First-principles data

1. orthorhombic NiTa (Pmma, No. 51): r2SCAN+rVV10 atomic volume 13.9 Å^3/atom
2. monoclinic AgBa₂IrS₄ (C2/m, No. 12), superlattice with 1/1 periodicity: DFT-PBEsol atomic volume 24.6 Å^3/atom
3. monoclinic Ir₂SSeSn₂ (Pc, No. 7), superlattice with 2/2 periodicity: DFT-PBEsol atomic volume 19.3 Å^3/atom
4. tetragonal CoFeGa₂Ir₂Mn₂ (P-4m2, No. 115): hybrid DFT (HSE06) theoretical band gap Eg 0.00 eV
5. cubic NbO₆RuSr₂ (Fm-3m, No. 225): DFT (r2SCAN) atomic volume 12.6 Å^3/atom
6. cubic Br₆Rb₂Zr (Fm-3m, No. 225): r2SCAN0 theoretical band gap Eg 4.95 eV
7. monoclinic HfN₂TiW₄ (P2₁/m, No. 11), superlattice with 2/2 periodicity: hybrid DFT (HSE06) E_form -0.78 eV per atom
8. tetragonal FeRuV₂ (P4/mmm, No. 123), superlattice with 1/1 periodicity: DFT-PBEsol net magnetic moment μ 0.35 μ_B/atom